Computed values

BaCa2Br6 [P-31m] | HSE06 | volume 37.5 A^3/atom
tetragonal Ca₃YPt₄ [I4/mmm], neutral Pt vacancy, 32-site supercell | optB88-vdW (remark: doubtful) | DOS near E_F (about ±0.4 eV) 0.340 states/eV per atom
tetragonal NbRh [P4/mmm], Cu on the Rh site, 1 of 16 replaced | r2SCAN | DOS near E_F (about ±0.4 eV) 0.823 states/eV per atom
YHBrI [P63mc] | r2SCAN+D3(BJ) | theoretical E_g^dir 3.714 eV
tetragonal HfZrGe₂As₂ [P4mm], neutral Hf vacancy, 24-site supercell | r2SCAN | mean radial displacement of the defect's first coordination shell (positive outward) -0.003 angstrom | largest atomic shift in the host crystal 0.225 angstrom
monoclinic Hf₂Mo₃Ge₄ [P2₁/c], Ga on the Ge site (next to 1 Ge, 3 Hf and 5 Mo), 1 of 16 replaced | r2SCAN | DOS near E_F (about ±0.4 eV) 0.575 states/eV per atom
rhombohedral PtTe [R3̄m], P on the Pt site, 1 of 14 replaced | HSE06 | DOS near E_F (about ±0.4 eV) 0.393 states/eV per atom
hexagonal MgPbSSe [P6̄m2] | r2SCAN+rVV10 | theoretical maximum gap around the Fermi energy 0.965 eV | theoretical electronic gap between occupied and empty levels 0.965 eV
rock salt indium nitride, As on the In site, 1 of 16 replaced | r2SCAN+D3(BJ) | theoretical electronic gap between occupied and empty levels 0.000 eV
monoclinic Sr₄Zn₂N₂AsP [Pm] | PBEsol | bulk modulus K 58 GPa
MgRuCoGe [F-43m], neutral Mg vacancy, 32-atom cell, from the pure elements | PBEsol | defect formation enthalpy ΔH_f 1.66 eV
monoclinic HfLi₂Au₂Hg [Cm] | HSE06 | theoretical E_g 0.00 eV
monoclinic KTcO₃ [P2₁/m] | HSE06 | theoretical E_g 2.51 eV
rhombohedral InNiO₃(112̄0) surface [R3c], film thickness 7.8 Å | PBEsol+DMFT | largest persistent d-electron local moment in the paramagnet 1.113 Bohr magnetons | max. instantaneous d moment 1.490 Bohr magnetons | ratio of the quasiparticle effective mass to the band mass 4.788
cubic Zn₇Al [Fm3̄m] | LDA | DOS near E_F (about ±0.4 eV) 0.308 states/eV per atom
rhombohedral Sc₄Pd₂NiZn [R3̄m], neutral Pd vacancy, relative to the pure elements, supercell of 32 atoms | HSE06 (remark: doubtful: it includes the strain energy of another functional's geometry) | defect formation enthalpy ΔH_f 2.51 eV